{"compound": "YMg3Ir", "space_group": "P21/m", "method": "DFT-r2SCAN", "C44 [GPa]": 4.2, "C55 [GPa]": 9.3, "C66 [GPa]": 32.6, "C15 [GPa]": 12.1, "C25 [GPa]": -2.5, "C35 [GPa]": -7.6}